First-principles data

glassy As–P–S (40 at.% As, 15 at.% P and 45 at.% S) by r²SCAN (remark: a learned potential made the glass) -> εs 10.5
glassy Ge–As–Se (17 at.% Ge, 20 at.% As and 63 at.% Se) by r²SCAN (remark: a learned potential made the glass) -> εs 9.35
glassy Ga–Ge–Si–S (20 at.% Ga, 14 at.% Ge, 16 at.% Si and 50 at.% S) by r²SCAN (remark: a learned potential made the glass) -> εs 11.9
glassy Ga0.7Si0.3Ox by r²SCAN (remark: a learned potential made the glass) -> εs 8.38
glassy Ga0.55Zn0.17Mg0.15Sn0.13Ox by r²SCAN (remark: a learned potential made the glass) -> εs 12.0
glassy Zn0.67W0.2Ge0.08Mg0.05Ox by r²SCAN (remark: a learned potential made the glass) -> εs 11.5
glassy GeAlOx (Ge:Al = 84:16) by r²SCAN (remark: a learned potential made the glass) -> εs 6.30
amorphous Zn66In34 oxide by r²SCAN (remark: a learned potential made the glass) -> εs 13.5
glassy Si-B-O-N (cation ratio Si:B = 51:49, N/(N+O) = 0.15) by r²SCAN (remark: a learned potential made the glass) -> εs 4.07
glassy B0.56Y0.24Si0.2Ox by r²SCAN (remark: a learned potential made the glass) -> εs 7.81
glassy Si-B-O-N (cation ratio Si:B = 83:17, N/(N+O) = 0.63) by r²SCAN (remark: a learned potential made the glass) -> εs 6.49
glassy Si-B-O-N (cation ratio Si:B = 95:5, N/(N+O) = 0.35) by r²SCAN (remark: a learned potential made the glass) -> εs 5.46
amorphous Si53B32P15 oxide by r²SCAN (remark: a learned potential made the glass) -> εs 4.05
amorphous Zn59Si28Ga13 oxide by r²SCAN (remark: a learned potential made the glass) -> εs 10.1
glassy Si0.5B0.35P0.15Ox by r²SCAN (remark: a learned potential made the glass) -> εs 3.98
glassy Si0.5Na0.35K0.15Ox by r²SCAN (remark: a learned potential made the glass) -> εs 6.24